Calculated properties

Calculations on ordered RbMg0.5Cd0.5F3 (space group Fm-3m) with HSE12s yield a computed electronic band gap of 7.85 eV.

Calculations on the (100) surface plane of HfMoO4 (space group Cmmm) (slab thickness = 6.7 Å) with DFT (PBEsol) yield a computed electronic band gap of 0.00 eV.

Calculations on the (110) surface plane of In2GeS (space group I-42d) (slab thickness = 8.5 Å) with hybrid DFT (HSE06) yield a computed electronic band gap of 1.42 eV.

Calculations on Li3NbO4 (space group C2/m) with DFT (PBEsol) yield a computed electronic band gap of 2.36 eV.

With hybrid DFT (HSE06), we obtain for a (110) film of Zr2Al3 (parent-cubic {210} orientation, thickness of about 9 Å, with replacement of the outermost aluminum by gallium) a computed electronic band gap of 0.00 eV.

With hybrid DFT (HSE06), we obtain for Hf2NbGe2 (space group P4/mbm) a computed electronic band gap of 0.00 eV.

With HSEsol, we obtain for the (010) surface plane of Ba3CuIn (space group C2/m) (slab thickness = 8.6 Å) a computed electronic band gap of 0.00 eV.

With hybrid DFT (HSE06), we obtain for the (11-20) surface plane of ordered In0.4Ga0.6P0.2Sb0.8 (space group R3m) (slab thickness = 8.7 Å) a computed electronic band gap of 1.37 eV.